DFT results

Crystal & Symmetry & System & Functional & Remark & Defect formation enthalpy ΔH_f [eV] \\
\hline
tetragonal MgLa₂Ni₄Ge₃ & P-4m2 & neutral Ge vacancy defect (VGe) (4-fold site), 30-atom host supercell, chemical potentials taken from the elemental phases & DFT (PBEsol) & - & 3.33 \\
hexagonal YHfCoAs₂ & P6₃mc & neutral As vacancy defect (VAs) (3-fold site), 30-atom host supercell, chemical potentials taken from the elemental phases & PET-OMat-S+D3(BJ) (machine-learned potential) & - & 4.48 \\
triclinic Mg₂Au₉ & P-1 & neutral Au vacancy defect (VAu) (site 1 of 5), 33-atom supercell, Mg-rich conditions & r2SCAN+SOC & doubtful: it includes the strain energy of another functional's geometry & 0.34 \\
triclinic sodium orthotitanate & P-1 & neutral O vacancy defect (VO) (site 4 of 4), 36-atom host supercell, chemical potentials taken from the elemental phases & r2SCAN+D3(BJ) & - & 6.03 \\
trigonal SnPtS₄ & P3m1 & neutral Ar interstitial defect (Arᵢ), 24-atom host supercell, chemical potentials taken from the elemental phases & rev-vdW-DF2 & - & 2.27 \\
trigonal Zr₆Al₂P & P31m & neutral Al-on-P antisite (AlP), 54-atom host supercell, chemical potentials taken from the elemental phases & MS1 & doubtful: it includes the strain energy of another functional's geometry & 3.23 \\
Nb3Ru5Co2Ag2 & Pm & neutral Ag-on-Ru antisite (next to 2 Co, 4 Nb and 6 Ru), 24-atom cell, from the pure elements & hybrid DFT (HSE06) & doubtful: it includes the strain energy of another functional's geometry & 1.62 \\
La2MnPt9 & P4/mmm & neutral Mn-on-Pt antisite (site 1 of 4), 24-atom cell, from the pure elements & WC & doubtful: it includes the strain energy of another functional's geometry & -0.38 \\
cubic Mg₂RuH₆ & Fm-3m & neutral Mg-on-Ru antisite (MgRu), 72-atom host supercell, chemical potentials taken from the elemental phases & vdW-DF-cx & doubtful: it includes the strain energy of another functional's geometry & 3.64 \\
tetragonal TaNbMo₆ & P4/mmm & neutral Ta-on-Nb antisite (TaNb), 32-atom host supercell, chemical potentials taken from the elemental phases & DFT (r2SCAN) & - & -0.12 \\
Ga2AlAs3 & Cc & neutral Al interstitial, 48-atom cell, from the pure elements & r2SCAN+D3(BJ)-ATM & - & 3.41 \\
rhombohedral Ti₂TaMo₂ & R-3m & neutral Ti vacancy defect (VTi), 35-atom host supercell, chemical potentials taken from the elemental phases & DFT (PBEsol) & - & 3.24 \\
HfTi5Ga6 & Immm & neutral Ga vacancy (next to 4 Ga, 2 Hf and 6 Ti), 36-atom cell, from the pure elements & hybrid DFT (HSE06) & doubtful: it includes the strain energy of another functional's geometry & 2.61 \\
monoclinic Y₂ScGaN₄ & C2/m & neutral Y-on-Sc antisite (YSc), 32-atom host supercell, chemical potentials taken from the elemental phases & DFT-LDA & doubtful: it includes the strain energy of another functional's geometry & 0.33 \\
trigonal Nb₂Mo₂S₇Se & P3m1 & neutral S vacancy defect (VS) (site 6 of 7), 36-atom host supercell, chemical potentials taken from the elemental phases & vdW-DF & doubtful: it includes the strain energy of another functional's geometry & 3.01 \\
Cd2Zn2Se3Te & Pm & neutral Te interstitial, 32-atom cell, from the pure elements & hybrid DFT (HSE06) & doubtful: it includes the strain energy of another functional's geometry & 2.06 \\
monoclinic Hf₂Fe₇ & C2/m & neutral O interstitial defect (Oᵢ), 36-atom supercell, Hf-rich conditions & optPBE-vdW & doubtful: it includes the strain energy of another functional's geometry & -3.14 \\
rhombohedral Ta₂PdC & R-3m & neutral Ta vacancy defect (VTa), 28-atom host supercell, chemical potentials taken from the elemental phases & hybrid DFT (HSE06) & doubtful: it includes the strain energy of another functional's geometry & 3.27 \\
triclinic Pb₄Cd₃SeTe₆ & P-1 & neutral H interstitial defect (Hᵢ), 28-atom host supercell, chemical potentials taken from the elemental phases & DFT-LDA & - & 0.84 \\
InGa3P3Sb & Pmm2 & neutral Ga interstitial, 32-atom cell, from the pure elements & DFT (PBEsol) & - & 2.36 \\
tetragonal Ca₂IrAgC & P4/mmm & neutral Xe interstitial defect (Xeᵢ), 30-atom host supercell, chemical potentials taken from the elemental phases & DFT (r2SCAN) & - & 4.68 \\
tetragonal ScRh₂NiB & P4/mmm & neutral Rh vacancy defect (VRh), 30-atom host supercell, chemical potentials taken from the elemental phases & PET-MAD-S 1.6 (machine-learned potential) & - & 1.51 \\
BaPtAuAs2 & P4/nmm & neutral Pt-on-As antisite (5-fold site), 30-atom cell, from the pure elements & hybrid DFT (HSE06) & doubtful: it includes the strain energy of another functional's geometry & 1.41 \\
orthorhombic Sr₅Tl₃ & Fmmm & neutral Sr vacancy defect (VSr) (site 1 of 3), 32-atom supercell, Tl-rich conditions & DFT (r2SCAN) & - & 0.68 \\